Relaxed structures from a DFT study of interstitial C near the interface of SiO2 on the polar faces of 4H-SiC (model 3)

They can include metastable forms and reference structures, such as a clean host or a free molecule. Learned potentials proposed many of the starting structures, and made any amorphous part.

A periodic cell (C92H8O62Si119, charge -2), relaxed in r2SCAN:
281
Lattice="11.0972 0 0 -0.4268 11.089 0 -0.2774 0.1456 26.3739" pbc="T T T"
C 4.155 4.517 0.596
C 3.28 7.489 0.595
C 8.05 0.815 0.735
C 5.054 1.547 0.702
C 10.146 3.045 0.733
C 7.16 3.784 0.682
C 1.171 5.245 0.741
C 6.336 6.742 0.739
C 8.511 9.062 0.701
C 5.52 9.652 0.652
C 0.064 0.144 0.759
C 1.996 2.23 0.761
C 9.314 6.003 0.769
C 0.35 8.203 0.777
C 2.415 10.441 0.82
Si 3.748 2.775 1.228
Si 4.205 10.899 1.246
Si 9.775 1.296 1.28
Si 6.773 2.042 1.296
Si 0.743 3.521 1.329
Si 8.863 4.276 1.298
Si 5.887 5.008 1.276
Si 2.886 5.753 1.252
Si -0.091 6.492 1.342
Si 8.062 7.289 1.27
Si 5.029 7.965 1.277
Si 2.037 8.687 1.35
Si 10.219 9.505 1.293
Si 7.205 10.205 1.349
Si 1.64 0.586 1.6
C 9.742 1.308 3.217
C 6.736 2.049 3.209
C 3.742 2.787 3.168
C 0.76 3.524 3.232
C 8.87 4.266 3.209
C 5.876 5.007 3.184
C 2.899 5.747 3.174
C -0.085 6.484 3.239
C 8.03 7.249 3.196
C 5.02 7.96 3.19
C 2.051 8.69 3.25
C 10.178 9.455 3.229
C 7.164 10.182 3.245
C 4.18 10.909 3.186
C 1.631 0.572 3.404
Si 6.312 0.322 3.831
Si 8.448 2.535 3.825
Si 5.456 3.281 3.807
Si 2.473 4.02 3.816
Si 10.577 4.762 3.843
Si 7.594 5.511 3.805
Si 4.6 6.237 3.812
Si 1.622 6.968 3.847
Si 9.734 7.732 3.836
Si 6.737 8.456 3.825
Si 3.755 9.193 3.838
Si 8.885 10.673 3.842
Si 3.359 1.068 3.867
Si 0.324 1.814 3.894
Si 0.766 9.911 3.904
C 6.311 0.316 5.741
C 8.448 2.536 5.737
C 5.455 3.281 5.721
C 2.475 4.019 5.732
C 7.592 5.499 5.722
C 4.599 6.236 5.723
C 6.733 8.445 5.736
C 3.752 9.193 5.749
C 3.345 1.065 5.768
C 0.335 1.809 5.786
C 10.585 4.761 5.75
C 1.625 6.97 5.754
C 9.732 7.718 5.751
C 0.769 9.921 5.799
C 8.881 10.666 5.755
Si 6.736 2.043 6.338
Si 8.875 4.266 6.343
Si 5.881 5.006 6.335
Si 8.022 7.221 6.348
Si 1.624 0.571 6.386
Si 9.725 1.303 6.368
Si 3.756 2.793 6.358
Si 0.77 3.534 6.373
Si 2.901 5.74 6.36
Si -0.084 6.488 6.368
Si 5.027 7.955 6.355
Si 2.051 8.691 6.388
Si 10.154 9.435 6.391
Si 7.169 10.168 6.352
Si 4.186 10.914 6.371
C 6.734 2.035 8.233
C 8.884 4.266 8.236
C 5.878 5.003 8.233
C 8.029 7.22 8.246
C 1.619 0.569 8.294
C 9.729 1.296 8.256
C 3.748 2.788 8.25
C 0.775 3.53 8.273
C 2.896 5.741 8.263
C -0.077 6.493 8.273
C 5.023 7.95 8.257
C 2.048 8.692 8.292
C 10.159 9.435 8.296
C 7.17 10.156 8.254
C 4.176 10.907 8.264
Si 7.169 3.769 8.829
Si -0.095 0.073 8.921
Si 8.021 0.797 8.856
Si 5.017 1.551 8.867
Si 2.054 2.298 8.91
Si 10.159 3.019 8.867
Si 4.167 4.505 8.88
Si 1.193 5.256 8.904
Si 9.313 5.996 8.872
Si 6.323 6.729 8.859
Si 3.32 7.455 8.912
Si 0.343 8.212 8.935
Si 8.457 8.932 8.91
Si 5.459 9.673 8.878
Si 2.472 10.417 8.91
C 8.015 0.782 10.736
C 7.173 3.767 10.699
C 6.331 6.728 10.745
C -0.101 0.078 10.841
C 5.007 1.547 10.759
C 2.057 2.301 10.827
C 10.16 3.005 10.753
C 4.158 4.503 10.781
C 1.187 5.255 10.811
C 9.331 5.997 10.765
C 3.311 7.447 10.831
C 8.467 8.919 10.833
C 5.456 9.663 10.77
C 2.469 10.419 10.813
C 0.349 8.223 10.866
Si 6.734 2.033 11.285
Si 8.892 4.26 11.307
Si 5.888 4.998 11.304
Si 1.62 0.572 11.438
Si 9.679 1.305 11.424
Si 0.751 3.529 11.41
Si 8.037 7.173 11.431
Si 5.036 7.932 11.388
Si 7.167 10.152 11.389
Si 4.186 10.903 11.395
Si 3.772 2.792 11.466
Si 2.883 5.715 11.471
Si -0.074 6.491 11.463
Si 2.063 8.71 11.491
Si 10.161 9.451 11.513
C 6.729 2.01 13.099
C 8.917 4.268 13.131
C 5.87 5 13.122
C 1.621 0.601 13.324
C 0.72 3.531 13.295
C 5.042 7.895 13.264
C 7.153 10.124 13.269
C 4.207 10.896 13.285
C 9.626 1.313 13.355
C 2.876 5.69 13.436
C -0.05 6.5 13.39
C 8.042 7.124 13.361
C 2.095 8.735 13.433
C 3.805 2.794 13.455
C 10.167 9.475 13.482
Si 6.34 0.348 13.79
Si 0.253 1.807 13.842
Si 6.754 8.364 13.846
Si 3.374 1.034 13.926
Si 8.297 2.669 13.862
Si 5.662 3.316 13.894
Si 10.522 4.771 13.893
Si 7.55 5.28 13.882
Si 4.644 6.152 13.859
Si 2.399 3.927 14.046
Si 1.664 7.009 14.043
Si 9.728 7.697 14.018
Si 3.871 9.171 13.971
Si 8.79 10.675 14.008
Si 0.819 10.006 14.07
C 7.179 3.744 15.111
O 6.474 0.575 15.407
O 3.435 0.841 15.549
O 0.108 1.867 15.455
O 10.205 4.823 15.521
O 4.859 5.948 15.468
H 9.71 7.664 15.501
O 6.721 8.248 15.471
O 4.246 9.14 15.604
O 8.47 10.687 15.643
O 2.06 3.642 15.68
O 1.791 7.207 15.68
O 1.019 10.253 15.716
H 7.184 3.735 16.196
Si 1.025 2.648 16.528
Si 5.568 8.733 16.503
Si 7.129 11.114 16.485
Si 2.411 0.164 16.608
Si 10.509 4.872 17.113
Si 4.728 6.021 17.07
Si 1.873 6.746 17.235
O 1.722 1.451 17.341
O 6.313 9.943 17.282
O 7.946 1.181 17.516
O 0.001 3.416 17.513
O 0.605 5.847 17.475
O 3.192 5.866 17.486
O 5.242 7.506 17.506
O 5.514 4.795 17.738
O 2.72 10.506 17.815
O 9.325 5.477 18.033
O 1.82 7.826 18.429
Si 7.651 1.641 19.033
O 7.067 3.158 19.011
Si 5.728 4.048 19.168
O 10.509 7.586 19.444
Si 2.589 10.487 19.439
Si 9.611 6.214 19.489
O 4.471 3.11 19.568
O 6.536 0.667 19.708
Si 0.903 8.179 19.742
O 1.16 9.789 19.837
O 9.029 1.567 19.856
O 3.84 9.56 19.903
O 8.153 6.628 20.024
O 3.071 0.898 20.056
O 5.914 5.213 20.26
O 10.392 5.09 20.365
O 5.873 7.839 20.563
Si 3.849 2.155 20.744
Si 6.74 6.493 20.8
Si 4.777 8.922 21.072
O 1.36 7.574 21.177
Si 6.292 0.606 21.335
Si 9.125 1.546 21.499
O 5.02 1.547 21.669
O 2.912 3.056 21.693
O 5.549 10.166 21.756
O 9.539 3.063 21.898
Si 10.362 4.432 21.86
O 10.108 0.418 22.015
O 7.587 1.276 21.992
O 2.86 5.688 22.073
O 3.786 8.149 22.074
Si 2.473 7.246 22.316
O 7.041 6.187 22.352
O 0.734 4.208 22.471
Si 2.336 4.251 22.616
O 9.618 5.543 22.75
O 8.45 9.618 22.988
Si 8.216 5.915 23.434
Si 9.526 10.847 23.591
O 1.991 7.528 23.868
O 0.443 0.265 23.954
O 2.787 4.17 24.181
Si 7.815 8.75 24.211
O 9.033 0.945 24.28
O 8.464 7.26 24.254
O 6.19 8.537 24.315
O 7.858 4.75 24.469
O 5.351 4.136 24.612
O 5.845 11.105 24.637
O 3.817 9.157 24.73
O 7.112 2.251 24.838
O 4.085 6.413 24.755
Si 3.983 4.82 25.095
Si 3.144 7.72 25.06
Si 5.31 9.668 25.125
O 9.648 9.879 25.088
Si 7.713 0.703 25.218
Si 6.819 3.745 25.197
Si 0.806 0.469 25.497
C 8.256 9.738 25.62
O 1.416 2.033 25.727
O 1.714 10.595 25.787
H 4.814 1.674 25.977
H 9.895 3.185 26.008
H 0.843 5.374 26.016
H 6.061 6.894 26.016
H 9.077 6.167 26.051
H 0.062 8.355 26.053

A periodic cell (C92H8O62Si119, charge -2), relaxed in r2SCAN:
281
Lattice="11.0972 0 0 -0.4268 11.089 0 -0.2774 0.1456 26.3739" pbc="T T T"
C 4.136 4.497 0.605
C 3.279 7.489 0.567
C 0.035 0.117 0.657
C 8.043 0.788 0.701
C 5.027 1.549 0.724
C 10.137 3.043 0.735
C 7.146 3.763 0.676
C 1.152 5.24 0.741
C 0.318 8.189 0.738
C 8.401 8.988 0.697
C 5.453 9.702 0.744
C 1.984 2.237 0.825
C 9.278 5.991 0.789
C 6.292 6.716 0.789
C 2.393 10.452 0.8
Si 9.76 1.286 1.243
Si 2.872 5.75 1.239
Si 10.156 9.479 1.222
Si 6.761 2.021 1.284
Si 3.731 2.775 1.272
Si 8.843 4.261 1.307
Si 5.862 4.982 1.293
Si -0.118 6.483 1.333
Si 8.009 7.251 1.315
Si 5.005 7.97 1.3
Si 2.011 8.686 1.305
Si 4.161 10.92 1.3
Si 0.725 3.525 1.355
Si 7.168 10.197 1.368
Si 1.593 0.562 1.58
C 9.724 1.3 3.196
C 6.718 2.037 3.204
C 3.721 2.784 3.197
C 0.735 3.528 3.249
C 8.847 4.257 3.216
C 5.852 4.989 3.199
C 2.878 5.747 3.168
C -0.11 6.483 3.232
C 7.998 7.232 3.224
C 4.991 7.958 3.207
C 2.024 8.69 3.22
C 10.134 9.448 3.183
C 4.142 10.917 3.22
C 7.138 10.184 3.262
C 1.592 0.561 3.388
Si 6.285 0.32 3.844
Si 8.43 2.524 3.82
Si 5.437 3.268 3.821
Si 2.451 4.023 3.824
Si 10.551 4.763 3.849
Si 7.567 5.496 3.821
Si 4.577 6.23 3.817
Si 1.599 6.968 3.835
Si 9.706 7.727 3.829
Si 6.71 8.453 3.837
Si 3.722 9.191 3.843
Si 8.86 10.67 3.834
Si 3.319 1.066 3.879
Si 0.296 1.81 3.89
Si 0.729 9.901 3.879
C 6.285 0.314 5.75
C 8.427 2.529 5.736
C 5.434 3.272 5.731
C 2.452 4.021 5.737
C 7.567 5.492 5.733
C 4.576 6.231 5.728
C 1.601 6.969 5.746
C 9.708 7.718 5.747
C 6.707 8.442 5.745
C 3.309 1.063 5.774
C 0.31 1.806 5.782
C 10.56 4.762 5.754
C 3.723 9.19 5.752
C 0.739 9.914 5.783
C 8.86 10.663 5.751
Si 6.715 2.038 6.345
Si 8.852 4.26 6.346
Si 5.857 5 6.342
Si 7.998 7.218 6.35
Si 1.593 0.565 6.383
Si 9.702 1.299 6.367
Si 3.73 2.79 6.362
Si 0.746 3.533 6.373
Si 2.876 5.741 6.362
Si -0.108 6.488 6.367
Si 5.001 7.952 6.358
Si 2.022 8.688 6.384
Si 10.13 9.432 6.388
Si 7.146 10.165 6.354
Si 4.156 10.911 6.373
C 6.712 2.034 8.237
C 8.862 4.263 8.239
C 5.854 5.002 8.238
C 8.006 7.218 8.248
C 1.593 0.565 8.292
C 9.706 1.294 8.256
C 3.723 2.788 8.253
C 0.751 3.529 8.273
C 2.872 5.741 8.264
C -0.1 6.492 8.272
C 4.999 7.949 8.259
C 2.022 8.691 8.289
C 10.135 9.434 8.294
C 7.148 10.156 8.256
C 4.151 10.906 8.265
Si 7.147 3.768 8.833
Si 10.978 0.071 8.921
Si 7.999 0.796 8.857
Si 4.994 1.551 8.867
Si 2.029 2.296 8.91
Si 10.136 3.017 8.869
Si 4.143 4.505 8.882
Si 1.17 5.255 8.905
Si 9.291 5.995 8.874
Si 6.299 6.728 8.861
Si 3.295 7.456 8.913
Si 0.318 8.212 8.935
Si 8.434 8.93 8.91
Si 5.436 9.672 8.877
Si 2.446 10.416 8.908
C 7.993 0.783 10.736
C 7.153 3.769 10.702
C 6.309 6.73 10.747
C 10.973 0.078 10.841
C 4.985 1.549 10.757
C 2.034 2.302 10.827
C 10.138 3.007 10.755
C 4.136 4.504 10.782
C 1.167 5.257 10.814
C 9.31 5.998 10.768
C 3.289 7.448 10.832
C 8.446 8.919 10.834
C 5.433 9.664 10.77
C 2.444 10.42 10.81
C 0.326 8.224 10.866
Si 6.713 2.035 11.283
Si 8.871 4.261 11.311
Si 5.866 5 11.306
Si 1.596 0.573 11.437
Si 9.658 1.306 11.425
Si 0.729 3.53 11.411
Si 8.015 7.174 11.434
Si 5.014 7.933 11.39
Si 7.145 10.152 11.386
Si 4.161 10.905 11.388
Si 3.75 2.793 11.464
Si 2.864 5.717 11.475
Si -0.095 6.493 11.465
Si 2.039 8.712 11.491
Si 10.139 9.452 11.514
C 6.708 2.014 13.095
C 8.899 4.272 13.136
C 5.85 5.002 13.124
C 1.598 0.605 13.323
C 0.7 3.535 13.296
C 5.021 7.897 13.268
C 7.131 10.127 13.263
C 4.181 10.899 13.274
C 9.605 1.316 13.354
C 3.784 2.798 13.45
C 2.861 5.692 13.442
C -0.068 6.504 13.392
C 8.021 7.128 13.367
C 2.073 8.739 13.431
C 10.146 9.479 13.485
Si 6.314 0.349 13.774
Si 0.232 1.811 13.845
Si 6.732 8.37 13.848
Si 3.353 1.04 13.919
Si 8.276 2.671 13.862
Si 5.641 3.317 13.892
Si 10.505 4.776 13.896
Si 7.529 5.282 13.885
Si 4.63 6.153 13.873
Si 2.38 3.929 14.047
Si 1.649 7.013 14.043
Si 9.708 7.701 14.021
Si 3.848 9.178 13.966
Si 8.767 10.679 14.004
Si 0.8 10.01 14.073
C 7.157 3.744 15.112
O 6.429 0.569 15.389
O 3.416 0.861 15.542
O 0.086 1.874 15.458
O 10.197 4.84 15.527
O 4.871 5.945 15.482
H 9.693 7.668 15.505
O 6.696 8.27 15.474
O 4.219 9.161 15.598
O 8.441 10.7 15.637
O 2.042 3.644 15.679
O 1.793 7.212 15.678
O 1.013 10.258 15.719
H 7.163 3.734 16.198
Si 1.005 2.654 16.53
Si 5.54 8.762 16.501
Si 7.093 11.131 16.464
Si 2.403 0.177 16.605
Si 10.511 4.895 17.117
Si 4.735 6.043 17.087
Si 1.889 6.752 17.233
O 1.702 1.455 17.343
O 6.287 9.969 17.281
O 7.886 1.237 17.456
O -0.01 3.432 17.515
O 0.616 5.861 17.48
O 3.196 5.851 17.479
O 5.204 7.544 17.506
O 5.555 4.877 17.817
O 2.743 10.538 17.805
O 9.341 5.522 18.04
O 1.864 7.846 18.414
Si 7.647 1.668 18.987
O 7.107 3.198 19.027
Si 5.791 4.113 19.235
O 10.563 7.639 19.432
Si 2.646 10.521 19.431
Si 9.67 6.266 19.486
O 4.53 3.179 19.632
O 6.551 0.697 19.692
O 9.061 1.541 19.74
Si 0.963 8.209 19.737
O 1.223 9.819 19.843
O 3.893 9.583 19.873
O 3.162 0.926 20.056
O 8.232 6.676 20.061
O 10.479 5.152 20.346
O 6.038 5.236 20.361
O 5.937 7.883 20.48
Si 3.922 2.177 20.776
Si 6.82 6.577 20.837
Si 4.837 8.94 21.028
O 1.427 7.589 21.163
Si 6.36 0.611 21.328
Si 9.201 1.553 21.368
O 5.111 1.578 21.69
O 2.948 3.034 21.727
O 5.594 10.176 21.741
O 9.582 3.068 21.756
Si 10.396 4.437 21.809
O 10.283 0.511 21.869
O 7.705 1.228 21.945
O 3.873 8.118 22.017
O 2.899 5.67 22.052
Si 2.55 7.238 22.286
O 7.099 6.433 22.418
O 0.753 4.218 22.454
Si 2.354 4.246 22.615
O 9.566 5.451 22.716
O 8.602 9.706 22.87
Si 9.776 10.941 23.409
Si 8.269 6.02 23.461
O 2.11 7.525 23.846
O 0.511 0.694 23.901
O 2.779 4.175 24.184
O 8.847 7.291 24.241
O 9.145 0.745 24.341
Si 8.873 8.91 24.252
O 10.353 9.6 24.411
O 7.742 4.929 24.514
O 5.329 3.978 24.634
O 5.812 11.165 24.626
O 4.058 9.039 24.668
O 7.338 2.3 24.772
O 4.176 6.345 24.764
Si 3.261 7.677 25.038
Si 4 4.757 25.104
O 6.601 8.665 25.061
Si 7.734 0.67 25.164
Si 6.848 3.742 25.181
Si 5.398 9.735 25.272
Si 0.88 0.59 25.441
C 7.777 9.481 25.586
O 1.773 10.689 25.741
O 1.451 2.131 25.782
H 4.753 1.662 25.998
H 9.897 3.206 26.01
H 0.82 5.353 26.017
H 0.083 8.328 26.013
H 9.021 6.161 26.073
H 6.054 6.878 26.072

A periodic cell (C92H8O62Si119, charge +1, net moment 1 μB), relaxed in r2SCAN:
281
Lattice="11.0972 0 0 -0.4268 11.089 0 -0.2774 0.1456 26.3739" pbc="T T T"
C 4.119 4.564 0.617
C 3.279 7.548 0.583
C 0.012 0.103 0.731
C 8.009 0.887 0.657
C 5.012 1.606 0.707
C 1.939 2.235 0.726
C 10.122 3.077 0.721
C 7.13 3.865 0.665
C 1.154 5.28 0.738
C 5.492 9.744 0.674
C 9.294 6.026 0.788
C 6.309 6.793 0.761
C 0.344 8.226 0.793
C 8.48 8.983 0.762
C 2.402 10.47 0.828
Si 3.696 2.818 1.238
Si 9.759 1.334 1.268
Si 6.717 2.119 1.312
Si 0.72 3.556 1.327
Si 8.847 4.306 1.328
Si 5.84 5.061 1.316
Si 2.861 5.801 1.271
Si 5.01 8.017 1.294
Si 7.181 10.258 1.323
Si 4.167 10.969 1.302
Si -0.105 6.509 1.366
Si 8.021 7.233 1.381
Si 2.032 8.716 1.378
Si 10.233 9.496 1.383
Si 1.61 0.601 1.605
C 9.723 1.324 3.189
C 6.721 2.08 3.193
C 3.71 2.81 3.163
C 0.744 3.544 3.22
C 8.851 4.282 3.216
C 5.854 5.032 3.198
C 2.881 5.781 3.178
C -0.1 6.503 3.247
C 8.009 7.246 3.248
C 5.006 7.997 3.188
C 7.168 10.209 3.201
C 4.159 10.941 3.2
C 2.038 8.713 3.257
C 10.157 9.464 3.254
C 1.605 0.587 3.394
Si 6.301 0.345 3.835
Si 8.437 2.555 3.838
Si 5.427 3.304 3.823
Si 2.453 4.048 3.831
Si 4.58 6.266 3.834
Si 6.722 8.478 3.843
Si 3.333 1.096 3.888
Si 0.307 1.838 3.902
Si 10.564 4.778 3.862
Si 7.572 5.511 3.853
Si 1.607 6.989 3.873
Si 9.721 7.731 3.881
Si 3.739 9.217 3.864
Si 0.759 9.928 3.932
Si 8.873 10.698 3.862
C 6.306 0.325 5.73
C 8.439 2.542 5.734
C 5.442 3.287 5.72
C 2.464 4.033 5.733
C 7.58 5.503 5.741
C 4.59 6.252 5.728
C 6.725 8.463 5.736
C 3.328 1.077 5.77
C 0.322 1.819 5.781
C 10.575 4.771 5.754
C 1.614 6.984 5.762
C 9.724 7.728 5.767
C 3.742 9.207 5.755
C 0.758 9.933 5.806
C 8.871 10.678 5.754
Si 1.611 0.582 6.407
Si 9.716 1.313 6.386
Si 6.727 2.051 6.352
Si 3.743 2.803 6.375
Si 0.761 3.543 6.389
Si 8.868 4.27 6.364
Si 5.868 5.013 6.356
Si 2.891 5.752 6.378
Si -0.091 6.495 6.391
Si 8.011 7.231 6.369
Si 5.018 7.969 6.373
Si 2.042 8.702 6.41
Si 10.145 9.445 6.413
Si 7.16 10.18 6.371
Si 4.176 10.926 6.384
C 6.729 2.034 8.235
C 8.881 4.263 8.243
C 5.871 5.002 8.239
C 1.614 0.571 8.302
C 9.726 1.296 8.262
C 3.742 2.789 8.256
C 0.77 3.529 8.277
C 2.891 5.743 8.267
C -0.082 6.494 8.278
C 8.023 7.223 8.252
C 5.02 7.954 8.26
C 2.043 8.697 8.298
C 10.154 9.44 8.304
C 7.167 10.161 8.259
C 4.173 10.912 8.266
Si 7.166 3.765 8.843
Si 11 0.074 8.941
Si 8.019 0.798 8.873
Si 5.015 1.552 8.883
Si 2.05 2.298 8.928
Si 10.157 3.017 8.884
Si 4.162 4.505 8.892
Si 1.187 5.254 8.914
Si 9.309 5.994 8.883
Si 6.318 6.729 8.869
Si 3.315 7.457 8.922
Si 0.339 8.213 8.95
Si 8.454 8.933 8.925
Si 5.455 9.677 8.889
Si 2.47 10.421 8.926
C 8.019 0.774 10.749
C 7.176 3.753 10.707
C 6.332 6.72 10.745
C 5.01 1.538 10.772
C 2.059 2.293 10.839
C 10.162 2.994 10.765
C 4.158 4.495 10.784
C 1.183 5.244 10.811
C 9.331 5.986 10.766
C 3.311 7.441 10.829
C 8.472 8.913 10.839
C 5.459 9.659 10.775
C 2.473 10.415 10.826
C -0.096 0.072 10.857
C 0.352 8.215 10.871
Si 6.737 2.021 11.308
Si 8.895 4.249 11.318
Si 5.891 4.988 11.305
Si 9.683 1.295 11.447
Si 0.752 3.518 11.423
Si 8.04 7.163 11.432
Si 5.037 7.926 11.385
Si 7.17 10.141 11.4
Si 4.191 10.893 11.416
Si 1.625 0.565 11.462
Si 3.776 2.784 11.479
Si 2.877 5.707 11.463
Si -0.075 6.481 11.467
Si 2.066 8.703 11.5
Si 10.17 9.441 11.526
C 6.735 1.987 13.125
C 8.926 4.252 13.141
C 5.879 4.984 13.12
C 0.727 3.515 13.308
C 5.047 7.879 13.255
C 7.162 10.101 13.279
C 4.219 10.873 13.313
C 1.634 0.589 13.355
C 9.634 1.293 13.386
C 2.869 5.676 13.409
C -0.048 6.483 13.391
C 8.053 7.107 13.352
C 2.104 8.72 13.441
C 3.815 2.78 13.463
C 10.187 9.456 13.493
Si 6.354 0.322 13.816
Si 4.634 6.135 13.815
Si 6.762 8.333 13.836
Si 3.393 1.022 13.949
Si 0.263 1.793 13.872
Si 8.305 2.654 13.879
Si 5.668 3.304 13.905
Si 10.531 4.755 13.898
Si 7.557 5.269 13.881
Si 2.412 3.916 14.041
Si 1.665 6.992 14.028
Si 9.734 7.68 14.021
Si 3.879 9.139 13.988
Si 8.805 10.64 14.014
Si 0.841 9.99 14.098
C 7.187 3.739 15.118
O 6.506 0.505 15.446
O 4.775 5.924 15.422
O 0.133 1.867 15.491
O 10.232 4.806 15.538
H 9.709 7.638 15.504
O 6.733 8.163 15.46
O 3.484 0.831 15.579
O 4.249 9.046 15.633
O 2.096 3.642 15.684
O 1.788 7.19 15.67
O 8.495 10.578 15.652
O 1.082 10.23 15.756
H 7.192 3.728 16.202
Si 1.076 2.647 16.54
Si 5.577 8.59 16.503
Si 7.148 10.965 16.486
Si 2.464 0.157 16.637
Si 4.649 5.884 17.007
Si 10.542 4.872 17.118
Si 1.858 6.77 17.224
O 6.314 9.808 17.299
O 1.767 1.445 17.366
O 0.094 3.451 17.547
O 5.227 4.442 17.482
O 3.134 5.849 17.515
O 0.543 5.949 17.516
O 5.288 7.322 17.492
O 8.021 0.982 17.569
O 2.793 10.541 17.893
O 9.345 5.42 18.078
O 1.866 7.864 18.427
O 6.909 3.001 18.868
Si 7.639 1.573 18.989
Si 5.578 3.903 18.961
Si 9.635 6.292 19.442
O 10.523 7.674 19.43
Si 2.634 10.527 19.5
O 5.808 5.299 19.713
Si 0.945 8.183 19.731
O 6.663 0.524 19.804
O 4.461 3.04 19.752
O 8.977 1.779 19.878
O 8.153 6.709 19.93
O 1.252 9.776 19.922
O 4.001 9.759 20.086
O 2.99 0.908 20.175
O 10.404 5.295 20.475
Si 6.715 6.312 20.532
O 5.878 7.72 20.553
Si 3.823 2.087 20.896
Si 4.838 8.809 21.067
O 1.401 7.555 21.171
Si 6.385 0.543 21.39
Si 9.04 1.918 21.478
O 4.996 1.267 21.737
O 2.927 2.992 21.902
O 9.282 3.424 21.946
O 6.977 5.45 21.898
O 5.981 9.914 21.914
Si 10.289 4.694 21.965
O 10.204 1.018 22.128
O 7.616 1.315 22.076
O 2.841 5.664 22.123
O 3.845 8.112 22.095
Si 2.485 7.235 22.327
O 0.644 4.271 22.543
Si 2.269 4.256 22.698
O 7.592 7.606 22.789
O 8.569 9.96 22.808
O 9.508 5.78 22.896
Si 7.916 6.032 23.084
Si 7.246 9.118 23.074
Si 9.456 11.189 23.413
O 2.041 7.604 23.87
O -0.215 10.978 24.133
O 2.672 4.247 24.279
O 8.936 0.763 24.518
O 7.496 5.391 24.507
O 6.448 9.086 24.451
O 7.406 2.709 24.644
O 5.244 4.097 24.628
O 6.184 0.359 24.708
O 3.937 9.204 24.685
O 4.12 6.458 24.759
O 9.055 8.26 25.031
Si 3.919 4.871 25.134
Si 3.192 7.784 25.064
Si 7.54 1.193 25.197
Si 6.765 4.083 25.185
Si 5.276 9.947 25.217
Si 0.793 0.417 25.552
O 1.334 1.996 25.676
C 8.579 9.105 25.742
O 1.728 10.589 25.773
H 4.727 1.739 25.984
H 9.876 3.25 25.996
H 0.825 5.422 26.013
H 6.089 6.941 26.04
H 9.029 6.192 26.07
H 0.09 8.365 26.072
